Computed values

ordered MgGa0.5Al1.5O4 [R3m], neutral Mg antisite on the Al site (Mg_Al), 56-atom supercell, referenced to the pure elements / hybrid DFT (HSE06) (remark: doubtful: it includes the strain energy of another functional's geometry) / formation energy: 4.43 eV
Mg3Y3AgCuZn [P-6], neutral Cu-on-Mg antisite, 27-atom cell, from the pure elements / hybrid DFT (HSE06) (remark: doubtful: it includes the strain energy of another functional's geometry) / formation energy: 0.35 eV
Mg4AlNbO8 [F-43m], neutral Al vacancy, 56-atom cell, from the pure elements / hybrid DFT (HSE06) (remark: doubtful: it includes the strain energy of another functional's geometry) / formation energy: 13.69 eV
ZrPbO3 [P21/c], neutral interstitial O (O_i), 40-atom supercell, referenced to the pure elements / DFT (r2SCAN) / formation energy: 0.91 eV
AlGa4CuO8 [F-43m], neutral Ga vacancy (V_Ga), 28-atom supercell, referenced to the pure elements / MACE-MPA-0 (machine-learned potential) / formation energy: 3.80 eV
Pb2MgSSe2 [P3m1], neutral Pb antisite on the S site (Pb_S), 24-atom supercell, referenced to the pure elements / DFT-LDA (remark: doubtful: the cell isn't fully relaxed) / formation energy: 3.49 eV
In4As3Sb [I-42m], neutral Sb vacancy, 32-atom cell, from the pure elements / DFT (r2SCAN) / formation energy: 2.71 eV
Hf2BiNaO6 [C2/m], neutral O vacancy (V_O) (2-fold site), 30-atom supercell, referenced to the pure elements / DFT (r2SCAN) (remark: doubtful) / formation energy: 4.57 eV
Zr6AuAg [I4/mmm], neutral Au vacancy, 32-atom cell, from the pure elements / DFT (PBEsol) / formation energy: 2.46 eV
Co3MnSe4 [P-43m], neutral Mn antisite on the Co site (Mn_Co), 32-atom supercell, referenced to the pure elements / DFT (r2SCAN) / formation energy: -1.12 eV
ordered Zr3In0.75Ga0.25 [P4/mmm], neutral In vacancy (V_In) (site 1 of 2), 32-atom supercell, referenced to the pure elements / DFT (r2SCAN) / formation energy: 3.98 eV
Hg3As2Cl2 [P-1], neutral As vacancy, 35-atom cell, from the pure elements / PET-OMat-S+D3(BJ) (machine-learned potential) / formation energy: 0.85 eV
MnKRbF6 [F-43m], neutral Rb vacancy (V_Rb), 36-atom supercell, referenced to the pure elements / DFT (r2SCAN) / formation energy: 7.28 eV
AlInSc [P-6m2], neutral In antisite on the Al site (In_Al), 36-atom supercell, referenced to the pure elements / DFT (PBEsol) / formation energy: 0.21 eV
Pd14MnNb [P4/mmm], neutral Pd vacancy (V_Pd) (site 3 of 5), 32-atom supercell, referenced to the pure elements / DFT (r2SCAN) / formation energy: 1.59 eV
ZrCs2Cl6 [Fm-3m], neutral Zr vacancy (V_Zr), 36-atom supercell, referenced to the pure elements / DFT (r2SCAN) / formation energy: 13.15 eV
Al7CoTa2Ti2 [Imm2], neutral H in an interstitial position (H_i), 24-atom supercell, referenced to the pure elements / hybrid DFT (HSE06) (remark: doubtful: it includes the strain energy of another functional's geometry) / formation energy: 0.36 eV
NiIrBaAs2 [I-4m2], neutral Ba vacancy (V_Ba), 25-atom supercell, referenced to the pure elements / DFT (PBEsol) / formation energy: 2.57 eV
ZnIrLa [Pnma], neutral Zn vacancy (V_Zn), 24-atom supercell, referenced to the pure elements / rev-vdW-DF2 (remark: doubtful: it includes the strain energy of another functional's geometry) / formation energy: 1.57 eV
SnAg4Se5 [I4/m], neutral Se antisite on the Ag site (Se_Ag), 40-atom supercell, referenced to the pure elements / hybrid DFT (HSE06) (remark: doubtful: it includes the strain energy of another functional's geometry) / formation energy: 0.71 eV
Ni3Co3Fe4 [Pm], neutral Co vacancy (V_Co) (next to 4 Co, 2 Fe and 6 Ni), 40-atom supercell, referenced to the pure elements / DFT (r2SCAN) (remark: doubtful: the cells may differ in a second way, such as a distortion that only some of them made, so their differences needn't come from the stated change) / formation energy: 1.09 eV
Li2Cu2TiS4 [I-42m], neutral Cu vacancy, 36-atom cell, from the pure elements / r2SCAN+rVV10 / formation energy: 1.35 eV
Al2O3 [Cm], neutral O vacancy (V_O) (3-fold site), 30-atom simulation cell, O-rich chemical potentials / LAK (remark: doubtful: it includes the strain energy of another functional's geometry) / formation energy: 7.20 eV
AgLaMgCa [P4mm], neutral La vacancy (V_La), 32-atom supercell, referenced to the pure elements / DFT (r2SCAN) / formation energy: 1.39 eV
Ge4Si7C [R3], neutral Si vacancy (site 3 of 5), 24-atom cell, from the pure elements / DFT-LDA (remark: doubtful: it includes the strain energy of another functional's geometry) / formation energy: 2.45 eV
Ti5GeSi2 [Fmmm], neutral N in an interstitial position (N_i), 32-atom supercell, referenced to the pure elements / vdW-DF-cx (remark: doubtful: it includes the strain energy of another functional's geometry) / formation energy: -1.85 eV
IrRhZnSi [F-43m], neutral Zn-on-Si antisite, 64-atom cell, from the pure elements / DFT (r2SCAN) / formation energy: -0.52 eV
SnGe5Si8 [Cm], neutral Ge vacancy (V_Ge) (next to 1 Ge, 1 Si and 2 Sn), 42-atom supercell, referenced to the pure elements / DFT-LDA (remark: doubtful: it includes the strain energy of another functional's geometry) / formation energy: 1.94 eV
Ga2BAs3 [I-4m2], neutral As antisite on the B site (As_B), 54-atom supercell, referenced to the pure elements / PET-OMat-S (machine-learned potential) / formation energy: 0.14 eV
W2Mo2P5As3 [Cm], neutral As vacancy (next to 2 Mo, 1 P and 1 W), 36-atom cell, from the pure elements / r2SCAN+SOC (remark: doubtful: it includes the strain energy of another functional's geometry) / formation energy: 2.96 eV
Ca5Bi3O12 [P-62m], neutral Ca-on-Bi antisite, 40-atom cell, from the pure elements / DFT (r2SCAN) / formation energy: -2.25 eV
TiSi [Cmmm], neutral Ti vacancy, 32-atom cell, Ti-rich / PET-MAD-S 1.6 (machine-learned potential) / formation energy: 1.62 eV